binary-encounter-Bethe (BEB) theory on Hartree-Fock orbitals with an ωB97M-V threshold predicts that gaseous AlH(SiH3) (name: hydrido(silyl)aluminium) (remark: not checked against measurements) has a total EI cross section (8 eV) of 0.186 Å², a total EI cross section (10 eV) of 0.701 Å², a total EI cross section (12 eV) of 1.43 Å², a total EI cross section (15 eV) of 2.88 Å², a total EI cross section (20 eV) of 5.23 Å² and a total EI cross section (30 eV) of 7.87 Å².
binary-encounter-Bethe (BEB) theory on Hartree-Fock orbitals with an ωB97M-V threshold gives gaseous CoCp(CO)(N2) (name: carbonyl(cyclopentadienyl)(dinitrogen)cobalt) (remark: not checked against measurements; its ionization threshold is unsure; Hartree-Fock's electronic state may differ from DFT's; a ground state's spin is unsure) a total EI cross section (8 eV) of 0.230 Å², a total EI cross section (10 eV) of 0.750 Å², a total EI cross section (12 eV) of 1.45 Å², a total EI cross section (15 eV) of 2.67 Å², a total EI cross section (20 eV) of 5.59 Å² and a total EI cross section (30 eV) of 11.1 Å².
binary-encounter-Bethe (BEB) theory on Hartree-Fock orbitals with an ωB97M-V threshold predicts that gaseous Zn(Me-amd) (name: (N,N'-dimethylacetamidinato)zinc) (remark: not checked against measurements) has a total EI cross section (8 eV) of 0.284 Å², a total EI cross section (10 eV) of 0.967 Å², a total EI cross section (12 eV) of 1.69 Å², a total EI cross section (15 eV) of 3.13 Å², a total EI cross section (20 eV) of 6.37 Å² and a total EI cross section (30 eV) of 11.4 Å².
binary-encounter-Bethe (BEB) theory on Hartree-Fock orbitals with an ωB97M-V threshold gives gaseous Rh(acac)(C4H6) (name: (acetylacetonato)(butadiene)rhodium) (remark: not checked against measurements; Hartree-Fock's electronic state may differ from DFT's) a total EI cross section (8 eV) of 0.119 Å², a total EI cross section (10 eV) of 0.617 Å², a total EI cross section (12 eV) of 1.80 Å², a total EI cross section (15 eV) of 4.20 Å², a total EI cross section (20 eV) of 9.84 Å² and a total EI cross section (30 eV) of 18.8 Å².
binary-encounter-Bethe (BEB) theory on Hartree-Fock orbitals with an ωB97M-V threshold predicts that gaseous Zn(NMe2)2 (name: bis(dimethylamido)zinc) (remark: not checked against measurements) has a total EI cross section (8 eV) of 0.133 Å², a total EI cross section (10 eV) of 0.958 Å², a total EI cross section (12 eV) of 1.72 Å², a total EI cross section (15 eV) of 3.29 Å², a total EI cross section (20 eV) of 6.99 Å² and a total EI cross section (30 eV) of 12.7 Å².
binary-encounter-Bethe (BEB) theory on Hartree-Fock orbitals with an ωB97M-V threshold predicts that gaseous IrMe2 (name: dimethyliridium) (remark: not checked against measurements; Hartree-Fock's electronic state may differ from DFT's) has a total EI cross section (8 eV) of 0.00318 Å², a total EI cross section (10 eV) of 0.238 Å², a total EI cross section (12 eV) of 0.942 Å², a total EI cross section (15 eV) of 2.46 Å², a total EI cross section (20 eV) of 5.45 Å² and a total EI cross section (30 eV) of 9.31 Å².
binary-encounter-Bethe (BEB) theory on Hartree-Fock orbitals with an ωB97M-V threshold predicts that gaseous TaH2 (name: tantalum dihydride) (remark: not checked against measurements; Hartree-Fock's electronic state may differ from DFT's; a ground state's spin is unsure) has a total EI cross section (8 eV) of 0.0790 Å², a total EI cross section (10 eV) of 0.596 Å², a total EI cross section (12 eV) of 1.35 Å², a total EI cross section (15 eV) of 2.79 Å², a total EI cross section (20 eV) of 4.59 Å² and a total EI cross section (30 eV) of 6.38 Å².
binary-encounter-Bethe (BEB) theory on Hartree-Fock orbitals with an ωB97M-V threshold predicts that gaseous LuCl (name: lutetium monochloride) (remark: not checked against measurements; Hartree-Fock's electronic state may differ from DFT's) has a total EI cross section (8 eV) of 0.288 Å², a total EI cross section (10 eV) of 1.09 Å², a total EI cross section (12 eV) of 1.76 Å², a total EI cross section (15 eV) of 3.14 Å², a total EI cross section (20 eV) of 5.01 Å² and a total EI cross section (30 eV) of 6.93 Å².
binary-encounter-Bethe (BEB) theory on Hartree-Fock orbitals with an ωB97M-V threshold predicts that gaseous GaH2(PH3) (name: dihydrido(phosphine)gallium) (remark: not checked against measurements) has a total EI cross section (8 eV) of 0.348 Å², a total EI cross section (10 eV) of 0.838 Å², a total EI cross section (12 eV) of 1.42 Å², a total EI cross section (15 eV) of 2.58 Å², a total EI cross section (20 eV) of 4.65 Å² and a total EI cross section (30 eV) of 7.22 Å².
binary-encounter-Bethe (BEB) theory on Hartree-Fock orbitals with an ωB97M-V threshold predicts that gaseous TaMe (name: methyltantalum) (remark: not checked against measurements; Hartree-Fock's electronic state may differ from DFT's) has a total EI cross section (8 eV) of 0.284 Å², a total EI cross section (10 eV) of 1.21 Å², a total EI cross section (12 eV) of 2.23 Å², a total EI cross section (15 eV) of 3.66 Å², a total EI cross section (20 eV) of 5.77 Å² and a total EI cross section (30 eV) of 8.02 Å².
binary-encounter-Bethe (BEB) theory on Hartree-Fock orbitals with an ωB97M-V threshold gives gaseous FeBr (name: iron monobromide) (remark: not checked against measurements; Hartree-Fock's electronic state may differ from DFT's; a ground state's spin is unsure) a total EI cross section (8 eV) of 0.0266 Å², a total EI cross section (10 eV) of 0.400 Å², a total EI cross section (12 eV) of 1.11 Å², a total EI cross section (15 eV) of 2.64 Å², a total EI cross section (20 eV) of 4.56 Å² and a total EI cross section (30 eV) of 6.67 Å².
binary-encounter-Bethe (BEB) theory on Hartree-Fock orbitals with an ωB97M-V threshold gives gaseous IrCp(CO)(PF3) (name: carbonyl(cyclopentadienyl)(trifluorophosphine)iridium) (remark: not checked against measurements; Hartree-Fock's electronic state may differ from DFT's) a total EI cross section (8 eV) of 0.0448 Å², a total EI cross section (10 eV) of 0.495 Å², a total EI cross section (12 eV) of 1.34 Å², a total EI cross section (15 eV) of 3.10 Å², a total EI cross section (20 eV) of 6.74 Å² and a total EI cross section (30 eV) of 13.7 Å².
binary-encounter-Bethe (BEB) theory on Hartree-Fock orbitals with an ωB97M-V threshold predicts that gaseous InMe2(NH3) (name: amminedimethylindium) (remark: not checked against measurements) has a total EI cross section (8 eV) of 0.602 Å², a total EI cross section (10 eV) of 1.26 Å², a total EI cross section (12 eV) of 2.06 Å², a total EI cross section (15 eV) of 3.49 Å², a total EI cross section (20 eV) of 6.36 Å² and a total EI cross section (30 eV) of 10.3 Å².
binary-encounter-Bethe (BEB) theory on Hartree-Fock orbitals with an ωB97M-V threshold gives gaseous BH(AsH3) (name: (arsine)hydridoboron) (remark: not checked against measurements; a ground state's spin is unsure; a species has a lower, rearranged form) a total EI cross section (8 eV) of 0.236 Å², a total EI cross section (10 eV) of 0.839 Å², a total EI cross section (12 eV) of 1.43 Å², a total EI cross section (15 eV) of 2.33 Å², a total EI cross section (20 eV) of 4.22 Å² and a total EI cross section (30 eV) of 6.54 Å².
binary-encounter-Bethe (BEB) theory on Hartree-Fock orbitals with an ωB97M-V threshold predicts that gaseous SiH2(nPr) (name: dihydrido(propyl)silicon) (remark: not checked against measurements) has a total EI cross section (8 eV) of 0.0257 Å², a total EI cross section (10 eV) of 0.383 Å², a total EI cross section (12 eV) of 0.723 Å², a total EI cross section (15 eV) of 1.93 Å², a total EI cross section (20 eV) of 4.76 Å² and a total EI cross section (30 eV) of 8.82 Å².
binary-encounter-Bethe (BEB) theory on Hartree-Fock orbitals with an ωB97M-V threshold predicts that gaseous GeH(NMe2)2 (name: bis(dimethylamido)hydridogermanium) (remark: not checked against measurements) has a total EI cross section (8 eV) of 0.220 Å², a total EI cross section (10 eV) of 0.681 Å², a total EI cross section (12 eV) of 1.43 Å², a total EI cross section (15 eV) of 3.04 Å², a total EI cross section (20 eV) of 7.04 Å² and a total EI cross section (30 eV) of 13.2 Å².
binary-encounter-Bethe (BEB) theory on Hartree-Fock orbitals with an ωB97M-V threshold predicts that gaseous WF(NH2) (name: amidofluorotungsten) (remark: not checked against measurements; Hartree-Fock's electronic state may differ from DFT's; a ground state's spin is unsure) has a total EI cross section (8 eV) of 0.0374 Å², a total EI cross section (10 eV) of 0.441 Å², a total EI cross section (12 eV) of 1.04 Å², a total EI cross section (15 eV) of 2.08 Å², a total EI cross section (20 eV) of 3.67 Å² and a total EI cross section (30 eV) of 6.03 Å².
binary-encounter-Bethe (BEB) theory on Hartree-Fock orbitals with an ωB97M-V threshold gives gaseous SnMe2(NH2) (name: amidodimethyltin) (remark: not checked against measurements) a total EI cross section (8 eV) of 0.177 Å², a total EI cross section (10 eV) of 0.568 Å², a total EI cross section (12 eV) of 1.23 Å², a total EI cross section (15 eV) of 2.52 Å², a total EI cross section (20 eV) of 5.49 Å² and a total EI cross section (30 eV) of 9.43 Å².
binary-encounter-Bethe (BEB) theory on Hartree-Fock orbitals with an ωB97M-V threshold gives gaseous GaMe2 (name: dimethylgallium) (remark: not checked against measurements) a total EI cross section (8 eV) of 0.191 Å², a total EI cross section (10 eV) of 0.567 Å², a total EI cross section (12 eV) of 1.07 Å², a total EI cross section (15 eV) of 1.89 Å², a total EI cross section (20 eV) of 4.12 Å² and a total EI cross section (30 eV) of 6.94 Å².
binary-encounter-Bethe (BEB) theory on Hartree-Fock orbitals with an ωB97M-V threshold gives gaseous InMe2(PH3) (name: dimethyl(phosphine)indium) (remark: not checked against measurements) a total EI cross section (8 eV) of 0.559 Å², a total EI cross section (10 eV) of 1.19 Å², a total EI cross section (12 eV) of 2.09 Å², a total EI cross section (15 eV) of 3.64 Å², a total EI cross section (20 eV) of 7.18 Å² and a total EI cross section (30 eV) of 11.7 Å².
binary-encounter-Bethe (BEB) theory on Hartree-Fock orbitals with an ωB97M-V threshold gives gaseous Zr(NH2)(NMe2) (name: amido(dimethylamido)zirconium) (remark: not checked against measurements; its ionization threshold is unsure; Hartree-Fock's electronic state may differ from DFT's; a ground state's spin is unsure; spin-contaminated) a total EI cross section (8 eV) of 0.961 Å², a total EI cross section (10 eV) of 1.96 Å², a total EI cross section (12 eV) of 3.09 Å², a total EI cross section (15 eV) of 4.80 Å², a total EI cross section (20 eV) of 7.94 Å² and a total EI cross section (30 eV) of 12.2 Å².
binary-encounter-Bethe (BEB) theory on Hartree-Fock orbitals with an ωB97M-V threshold gives gaseous Zr(SH) (name: (sulfanyl)zirconium) (remark: not checked against measurements; Hartree-Fock's electronic state may differ from DFT's; a ground state's spin is unsure) a total EI cross section (8 eV) of 0.567 Å², a total EI cross section (10 eV) of 1.63 Å², a total EI cross section (12 eV) of 3.10 Å², a total EI cross section (15 eV) of 5.06 Å², a total EI cross section (20 eV) of 7.46 Å² and a total EI cross section (30 eV) of 9.77 Å².
binary-encounter-Bethe (BEB) theory on Hartree-Fock orbitals with an ωB97M-V threshold gives gaseous NbO(OMe) (name: methoxooxoniobium) (remark: not checked against measurements; Hartree-Fock's electronic state may differ from DFT's) a total EI cross section (8 eV) of 0.145 Å², a total EI cross section (10 eV) of 0.526 Å², a total EI cross section (12 eV) of 0.941 Å², a total EI cross section (15 eV) of 1.98 Å², a total EI cross section (20 eV) of 4.03 Å² and a total EI cross section (30 eV) of 7.01 Å².
binary-encounter-Bethe (BEB) theory on Hartree-Fock orbitals with an ωB97M-V threshold predicts that gaseous Ir(EtCp)(CO) (name: carbonyl(ethylcyclopentadienyl)iridium) (remark: not checked against measurements; Hartree-Fock's electronic state may differ from DFT's; a ground state's spin is unsure) has a total EI cross section (8 eV) of 0.209 Å², a total EI cross section (10 eV) of 0.852 Å², a total EI cross section (12 eV) of 1.90 Å², a total EI cross section (15 eV) of 3.99 Å², a total EI cross section (20 eV) of 8.58 Å² and a total EI cross section (30 eV) of 15.9 Å².
binary-encounter-Bethe (BEB) theory on Hartree-Fock orbitals with an ωB97M-V threshold predicts that gaseous Ru(NMe2)2 (name: bis(dimethylamido)ruthenium) (remark: not checked against measurements; Hartree-Fock's electronic state may differ from DFT's) has a total EI cross section (8 eV) of 0.202 Å², a total EI cross section (10 eV) of 0.733 Å², a total EI cross section (12 eV) of 1.77 Å², a total EI cross section (15 eV) of 3.76 Å², a total EI cross section (20 eV) of 8.21 Å² and a total EI cross section (30 eV) of 14.8 Å².
binary-encounter-Bethe (BEB) theory on Hartree-Fock orbitals with an ωB97M-V threshold gives gaseous Ta(NtBu)(NH2) (name: amido(tert-butylimido)tantalum) (remark: not checked against measurements; Hartree-Fock's electronic state may differ from DFT's) a total EI cross section (8 eV) of 0.727 Å², a total EI cross section (10 eV) of 1.61 Å², a total EI cross section (12 eV) of 2.75 Å², a total EI cross section (15 eV) of 4.90 Å², a total EI cross section (20 eV) of 9.32 Å² and a total EI cross section (30 eV) of 15.4 Å².
binary-encounter-Bethe (BEB) theory on Hartree-Fock orbitals with an ωB97M-V threshold predicts that gaseous InMe(OiPr) (name: isopropoxo(methyl)indium) (remark: not checked against measurements) has a total EI cross section (8 eV) of 0.104 Å², a total EI cross section (10 eV) of 0.421 Å², a total EI cross section (12 eV) of 0.964 Å², a total EI cross section (15 eV) of 2.31 Å², a total EI cross section (20 eV) of 5.81 Å² and a total EI cross section (30 eV) of 10.9 Å².
binary-encounter-Bethe (BEB) theory on Hartree-Fock orbitals with an ωB97M-V threshold gives gaseous SiH2(SiMe3) (name: dihydrido(trimethylsilyl)silicon) (remark: not checked against measurements) a total EI cross section (8 eV) of 0.0883 Å², a total EI cross section (10 eV) of 0.511 Å², a total EI cross section (12 eV) of 1.11 Å², a total EI cross section (15 eV) of 2.79 Å², a total EI cross section (20 eV) of 6.73 Å² and a total EI cross section (30 eV) of 12.1 Å².
binary-encounter-Bethe (BEB) theory on Hartree-Fock orbitals with an ωB97M-V threshold predicts that gaseous Hf(NMe2)2(OMe) (name: bis(dimethylamido)(methoxo)hafnium) (remark: not checked against measurements; Hartree-Fock's electronic state may differ from DFT's) has a total EI cross section (8 eV) of 0.737 Å², a total EI cross section (10 eV) of 1.48 Å², a total EI cross section (12 eV) of 2.51 Å², a total EI cross section (15 eV) of 4.65 Å², a total EI cross section (20 eV) of 9.50 Å² and a total EI cross section (30 eV) of 16.9 Å².
binary-encounter-Bethe (BEB) theory on Hartree-Fock orbitals with an ωB97M-V threshold gives gaseous Ni(dmap)2 (name: bis(1-dimethylamino-2-propoxo)nickel) (remark: not checked against measurements; Hartree-Fock's electronic state may differ from DFT's) a total EI cross section (8 eV) of 0.247 Å², a total EI cross section (10 eV) of 0.614 Å², a total EI cross section (12 eV) of 1.38 Å², a total EI cross section (15 eV) of 3.63 Å², a total EI cross section (20 eV) of 9.91 Å² and a total EI cross section (30 eV) of 20.5 Å².
binary-encounter-Bethe (BEB) theory on Hartree-Fock orbitals with an ωB97M-V threshold predicts that gaseous Co(OMe) (name: methoxocobalt) (remark: not checked against measurements; its ionization threshold is unsure; Hartree-Fock's electronic state may differ from DFT's; a ground state's spin is unsure; spin-contaminated) has a total EI cross section (8 eV) of 0.0392 Å², a total EI cross section (10 eV) of 0.429 Å², a total EI cross section (12 eV) of 0.894 Å², a total EI cross section (15 eV) of 1.71 Å², a total EI cross section (20 eV) of 3.14 Å² and a total EI cross section (30 eV) of 5.25 Å².
binary-encounter-Bethe (BEB) theory on Hartree-Fock orbitals with an ωB97M-V threshold predicts that gaseous MgF (name: magnesium monofluoride) (remark: not checked against measurements) has a total EI cross section (8 eV) of 0.0469 Å², a total EI cross section (10 eV) of 0.544 Å², a total EI cross section (12 eV) of 0.961 Å², a total EI cross section (15 eV) of 1.43 Å², a total EI cross section (20 eV) of 2.26 Å² and a total EI cross section (30 eV) of 3.19 Å².